Calculations on Ta3Co2Au2 (space group I4/mmm) with r2SCAN yield a volume of 15.8 A^3/atom.
With r2SCAN, we obtain for PaPt2In (space group Pnma) a ΔEf of -0.77 eV per atom.
With HSE06, we obtain for BaLaCuTe3 (space group Pnma) a calculated band gap of 1.19 eV.
With r²SCAN+rVV10, we obtain for PrAgTe2 (space group P-42_1m) a Wulff shape elongation of 1, a flatness of the equilibrium crystal shape of 1.17, a percentage area of the main crystallographic form in the equilibrium habit of 33 %, an area-averaged γ of the equilibrium crystal shape (ECS) of 0.55 J m-2, a formation energy of a 5-nanometer particle of -0.935 eV per atom and an ECS sphericity of 0.95.
Calculations on SiC2H3F3 (space group Pma2) with r²SCAN+rVV10 yield a ΔEf of -1.48 eV per atom.
With r²SCAN+D4, we obtain for a LaC9(0001) slab (space group P-3m1) a vacuum work function of 3.72 eV.
Calculations on Na3Al(HPO4)(PO4)(OH) (space group C2/m) with r2SCAN yield a bulk elastic modulus of 66 GPa.
Calculations on KNbO2 (space group R3m) with r2SCAN yield a bulk elastic modulus of 151 GPa.
Calculations on interstitial H in CaSc7In8Te16 (space group C2/m) with r²SCAN+rVV10 yield an Eb of one added H atom of -0.74 eV, an effective volume of one added hydrogen atom of -5.1 Å³ and a change in the cell's net magnetic moment due to a single hydrogen interstitial of 0.00 μ_B.
With RPBE, we obtain for a La2Ni2Al(001) slab (space group Immm) (remark: on (001), nearest to Al and Ni) a RPBE energy of N2 fragments coadsorbed on neighboring sites of -1.92 eV.
Calculations on CoNi2 (space group P-3m1) with r2SCAN yield a max. atomic moment of 1.96 μ_B, a magnetisation μ0M of 1.20 T, a spin polarization ratio at the Fermi energy (absolute value) of 73 % and an E(lowest non-FM order) − E(FM) of 14 meV per magnetic atom.
Calculations on interstitial H in Li3InO3 (space group R-3) with the study of a defect in HSE06 (on r²SCAN+rVV10's structures) yield a depth of the hydrogen interstitial donor level below the conduction band edge, from HSE06 of 0.12 eV, a defect acceptor ionization energy EA − EV calculated with HSE06 of 4.71 eV and a deepest defect level from the nearest band edge (HSE06) of 0.12 eV.
With r2SCAN, we obtain for the (001) surface of ZrIrPt2 (space group P4/mmm) a vacuum work function of 4.59 eV.
With r2SCAN, we obtain for Ta3V2Si3B (space group P6_3/mcm) a density of 10.16 g/cm^3, an energy above the convex hull of competing phases of -34 meV/atom, an E_coh per atom of 6.67 eV per atom and a DOS at EF of 0.50 per eV per atom.
Calculations on the (0001) surface of Tl8Ge5O14 (space group R-3c) with r2SCAN yield a surface formation energy of 0.40 J m-2.
With r²SCAN+rVV10, we obtain for AgI (space group Fm-3m) a ΔEf of -0.26 eV per atom. Experimentally, AgI (phase not stated) has a formation enthalpy of -15.34 kcal/mol, or -0.3326 eV/atom.
Calculations on EuGe2-type barium disilicide with r2SCAN yield a magnetic moment of 0.00 μB/atom.
With r²SCANh, we obtain for PdTi7Si16O48 (space group P2) a volume of 11.5 A^3/atom.
Calculations on TlBa2NbO6 (space group Fm-3m) with r2SCAN yield a density of 7.40 g/cm^3, an energy above the convex hull of competing phases of -25 meV/atom and an E_coh per atom of 5.56 eV per atom.
With r2SCAN, we obtain for Hf2Ga (space group P63/mmc) a ΔEf of -0.37 eV per atom.
Calculations on a RbZnH2(221) slab (space group P4/mbm) with r²SCAN+rVV10 yield a surface formation energy of 0.11 J m-2.
With PBEsol, we obtain for stannite Cu2HgSiTe4 a ΔEf of -0.08 eV per atom.
Calculations on CrMo7S14 (space group R3) with r²SCAN+rVV10 yield a shear modulus of 40 GPa and a Young's modulus of 98 GPa.
With r²SCAN+rVV10, we obtain for an ordered Hg0.25Cd0.75Te(010) slab (space group Amm2) (remark: perhaps lowered by a distortion) a surface formation energy of 0.61 J m-2.
Calculations on AuAlF8 (space group Pccn) with r²SCAN+rVV10 yield a density of 4.92 g/cm^3, an energy above the convex hull of competing phases of 12 meV/atom and an E_coh per atom of 3.60 eV per atom.
With PET-MAD corrected by r²SCAN, by classical dynamics, we obtain for CuHf3N3Se2 (space group R-3m) (element: Cu, temperature: 600, vacancies: 0) a base-10 logarithm of the tracer self-diffusion coefficient of copper at 600 K with no defects introduced (value or upper bound) of -5.33 log₁₀ of cm²/s and a log₁₀ Cu-ion conductivity (or upper bound) of the defect-free crystal at 600 K from MD with a DFT-corrected potential of -0.69 S/cm.
Calculations on interstitial K in calcite-type aluminum orthoborate with the study of a defect (r²SCAN, against HSE06's band edges) yield a defect formation energy at mid-gap under the most favorable growth conditions of 10.76 eV.
Calculations on Ba6Y6RhPd24Zn8 (space group R3m) with r2SCAN yield a bulk elastic modulus of 85 GPa.
With r2SCAN, we obtain for a beta-silicon nitride(11-20) slab an IP of 5.22 eV.
Calculations on MgAl15Hf7AsO40 (space group Pm) with r²SCAN0 yield a density of 5.66 g/cm^3 and an energy above the convex hull of competing phases of 113 meV/atom.
With r2SCAN, we obtain for Ag5CuV2O8 (space group P1) a ΔEf of -1.29 eV per atom.
Calculations on an ordered GeSe0.5S0.5(01-15) slab (space group R3m) with r²SCAN+rVV10 yield a surface formation energy of 0.34 J m-2.